First-principles data

compound; symmetry; system; functional; result; experiment
Mg6SiO8; Fm-3m; -; Boltzmann equation in r2SCAN; "share of the lattice thermal conductivity that is tunnelling between modes at 300 K by the Boltzmann equation in r2SCAN 4.35 %; ratio of the best direction's lattice thermal conductivity to the worst's at 300 K by the Boltzmann equation in r2SCAN 1.00; lattice thermal conductivity in its worst direction at 300 K by the Boltzmann equation in r2SCAN 17.00 W/(m K); mean width of the phonons, as a share of their frequency, at 300 K by the Boltzmann equation in r2SCAN 1.04 %; mean lattice thermal conductivity in r2SCAN at 300 K 17.0 W/(m K)"; -
double perovskite lanthanum magnesium titanate; -; -; DD-r2SCANH with spin-orbit coupling; excess of the least direct gap over the band gap by DD-r2SCANH 0.00 eV; -
BaSr2(PO4)2; R-3m; -; DFT (r2SCAN); magnetic moment 0.0 μB/atom; -
ZrVO4; C2/m; double counting: following, bands: r2scan, kelvin: 600, wavelength: 633; r2SCAN+DMFT at 600 K with no U on the anions; "reflectance at 633 nm by DMFT 14 %; absorption coefficient at 633 nm by DMFT 1.1 per μm; photon energy at which an insulator's absorption reaches 5 per μm by DMFT 3.7 eV; solar absorptance of a 200 nm film by DMFT 30.5 %"; -
Y3SnC; Pm-3m; -; r2SCAN+rVV10; formation energy -0.8 eV/atom; -
ZnInAlS4; I-4; -; DFT (r2SCAN); magnetic moment 0.0 μB/atom; -
MAX-phase Ti2GeC; -; -; phonons alone in r2SCAN, at 300 K; mean free path of electrons at 300 K in r2SCAN 7.4 nm; -
Na2CdSnS4; I-4; -; perturbation theory (r2SCAN); electronic permittivity, as AMSET was given it 4.2; -
Tl3NbO4; P63; -; r2SCANh; volume 25 Å³/atom; -
Ti4AgIn; Cmmm; -; DFT (r2SCAN); "shear modulus 38 GPa; Young's modulus 103 GPa"; -
SrLa2Mn6Ge6; I4/mmm; -; r2SCAN+DMFT at 600 K with a fixed double counting, paramagnetic, from the conductivity under 0.5 eV; plasma energy of the conductivity under 0.5 eV by DMFT 2.77 eV; -
NbGeSb; P4/nmm; -; DFT (r2SCAN); volume 19 Å³/atom; -
LiHg2; I4/mmm; -; DFT (r2SCAN); volume 20 Å³/atom; -
Sc4TiN5; I4/m; -; DFT (r2SCAN); "shear modulus 179 GPa; Young's modulus 426 GPa"; -
Ag2HgSiTe2Se2; C2; -; r2SCAN+rVV10; formation energy -0.2 eV/atom; -
MgCdSe2; P-4m2; -; DFT (r2SCAN); formation energy -1.1 eV/atom; -
TaWMo; Fmm2; -; r2SCAN, with independent particles; "film's extinction coefficient k at 193 nm 3.27; film's refractive index n at 193 nm 1.48; thickness for an optical density of 3 at 193 nm 32 nm"; -
hexagonal zinc metatitanate; -; gap: HSE06, wavelength: 589, thickness: 500; r2SCAN with independent particles and HSE06's gap, at 589 nm; "refractive index at 589 nm, if that lies below the direct gap 2.25; birefringence at 589 nm, if that lies below the direct gap 0.155"; -
Na2Pd6B; Fm-3m; -; DFT (r2SCAN); volume 15 Å³/atom; -
In3Se2; R-3m; -; DFT (r2SCAN); formation energy -0.5 eV/atom; -
La3Pd2Sn3; Cmcm; -; DFT (r2SCAN); "density 7.69 g/cm³; energy above competing phases 10 meV/atom; cohesive energy 4.66 eV/atom; states at Fermi level 0.39 per eV per atom"; -
Ho2O2S (holmium oxysulfide); P-3m1; -; r2SCAN+rVV10; "density 8.23 g/cm³; energy above competing phases -118 meV/atom"; density = 8.02 g/cm³ (X-ray)
Ge3AsP2; C2/m; -; hybrid DFT (HSE06); calculated least direct gap 1.57 eV; -
Ga3AlN4; Pm; -; DFT (r2SCAN); "electron-phonon coupling λ with 0.1 holes per atom in r2SCAN 0.21; logarithmic mean energy of the phonons that couple with 0.1 holes per atom in r2SCAN 34.3 meV; superconducting temperature by anisotropic theory with 0.1 holes per atom in r2SCAN 0.0 K; superconducting temperature with 0.1 holes per atom in r2SCAN 0.0 K"; -
GeSb4S7; P-3m1; -; a learned potential, harmonic, on a structure that the potential relaxed and DFT didn't; "lowest optical phonon at Γ (negative if imaginary) by a learned potential -31 cm⁻¹; highest phonon at Γ without the LO shift by a learned potential 294 cm⁻¹; lowest phonon among the waves that double the cell (negative if imaginary) by a learned potential -84 cm⁻¹; most imaginary phonon (negative, or 0 if there is none) by a learned potential -84 cm⁻¹; top of the phonon spectrum by a learned potential 294 cm⁻¹"; -
Sc2MoGe2; P4/mbm; no spin; DFT (r2SCAN); "density 6.15 g/cm³; cohesive energy 4.94 eV/atom; states at Fermi level 0.579 per eV per atom"; -
TiSnO4; Cmmm; gap: HSE06, wavelength: 589, thickness: 500; r2SCAN with independent particles and HSE06's gap, at long wavelengths; "long-wave refractive index by independent particles 2.155; long-wave birefringence by independent particles 0.192"; -
RbCu3O2; P-3m1; -; DFT (r2SCAN); static dielectric constant 9; -
Ga4GeSb2Te; I-42m; -; r2SCAN+rVV10; bulk modulus 55 GPa; -
chalcopyrite MgSnAs2; -; -; hybrid DFT (HSE06); formation energy -0.4 eV/atom; -
Er6Ga2Al; Immm; -; r2SCAN+rVV10; volume 25 Å³/atom; -
SrCaPb; Pnma; -; hybrid DFT (HSE06); "lattice thermal conductivity along a at 300 K by the Boltzmann equation in HSE06 1.27 W/(m K); lattice thermal conductivity along b at 300 K by the Boltzmann equation in HSE06 1.45 W/(m K); lattice thermal conductivity along c at 300 K by the Boltzmann equation in HSE06 1.26 W/(m K); free path beyond which half of the heat is carried at 300 K by the Boltzmann equation in HSE06 21.4 nm; mean lattice thermal conductivity with one isotope of each element at 300 K by the Boltzmann equation in HSE06 1.34 W/(m K); share of the heat-carrying phonons' scattering that is by four-phonon collisions at 300 K by the Boltzmann equation in HSE06 11.0 %"; -